First-principles data

crystal, case, method, remark, result
Al(N(CH3)2)3 adsorbed on Al/Ni-terminated NiAl(110) precovered with 4.3 N(CH3)2 per nm², periodic surface cell of 1.64 square nanometres, r2SCAN+rVV10//rev-vdW-DF2, the same calculation in rev-vdW-DF2 missed its lab check on clean surfaces; the search may have missed a lower arrangement of the layer; it binds differently on the clean surface, adsorption energy relative to that on the clean surface (positive = destabilized) 2.05 eV
gaseous GeCl2(NHMe2), name: dichloro(dimethylamine)germanium, binary-encounter-Bethe (BEB) theory on G0W0 levels//ωB97X-D3(BJ), not checked against measurements, 70 eV total electron ionisation (EI) cross-section 19.5 Å²; 100 eV total electron ionisation (EI) cross-section 18.6 Å²; 200 eV total electron ionisation (EI) cross-section 14.3 Å²; 500 eV total electron ionisation (EI) cross-section 8.15 Å²; 1000 eV total electron ionisation (EI) cross-section 4.88 Å²
CH3CH2CH2* → CH3CH2CH* + H* on the Mo/Si-terminated (110) surface of tetragonal MoSi2, -, harmonic transition-state theory on rev-vdW-DF2, this method missed its lab check on barriers, log10(kf/s⁻¹) at 200 °C 8.4; log10(kf/s⁻¹) at 300 °C 9.2; log10(kf/s⁻¹) at 400 °C 9.9; log10 of the backward rate constant in site⁻¹ s⁻¹ at 300 °C and unit coverages 6.8
zinc-blende ZnS, "complex formed by a sulfur vacancy and a zinc vacancy, lowest-energy configuration for each charge state", DFT-HSE06, not checked against measurements, "min eig(Pij), elastic dipole tensor, q = -2, EF − E_VBM = 0 (positive for expansion) -15.6 eV; elastic dipole tensor, middle principal component, q = -2, EF at VBM, positive if the defect expands the lattice -15.6 eV; largest eigenvalue of the defect force-dipole tensor at charge -2, with the Fermi level at the valence band edge (positive when the defect expands the lattice) -8.7 eV"
bare W(110) surface, "C atom (bonded to H and 2 C, and to W of the surface) of intact adsorbed HfCp(NMe2)3, adsorbate coverage of 0.88 per nm²", r2SCAN on r2SCAN+rVV10 geometries, "partly dissociated, with a bond stretched by over 18%", "atoms-in-molecules (AIM) charge on C in the ground state -0.31 e; Bader charge on C in the core-hole state, including the charge of the hole -1.17 e; number of electrons gained by the adsorbate on core-hole formation from Bader analysis, which overestimates the charge transfer 0.85"
O vacancy–H complex in the interface region of Al2O3 on the As-terminated (001) surface of GaAs, "a-Al2O3 region, 1.8 Å from interface 1 (top face of As-terminated GaAs(001) facing Al2O3)", DFT-HSE06, one site in one model; not checked against measurements, "H passivation (binding) energy vs. interstitial H at 4.4 Å depth in amorphous Al2O3, EF − EV = 0 in GaAs, positive if bound 0.41 eV; energy gained by binding H, relative to interstitial H 4.4 Å into a-Al2O3, for EF at the centre of the GaAs gap 0.11 eV; Eb (>0 bound) vs. interstitial H at 4.4 Å in a-Al2O3, EF = E_CBM(GaAs) 0.11 eV"
formation of AlH(CH3)* and CH3* from AlH(CH3)2* on the Al/Ir-terminated (110) facet of IrAl already carrying 15.6 Ir adatoms per nm², periodic surface cell of 1.02 square nanometres, harmonic transition-state theory on rev-vdW-DF2, this method missed its lab check on clean surfaces' barriers; a bond is so stretched that an adsorbate may be little more than its pieces; an adsorbed state may be short-lived; further bonds break past the saddle, log10 of the backward rate constant in site⁻¹ s⁻¹ at 300 °C and unit coverages 2.4
gas-phase metathesis CpMo(CO)₂(C₃H₅) + AlH(CH3)2 → CpMo(CO)₂H + Al(CH2CHCH2)(CH3)2, -, ωB97M-V//ωB97X-D3(BJ), not checked against measurements, "TS enthalpy at 298 K relative to separated reactants (singlet pathway, step 1 of 2) 70.5 kJ/mol"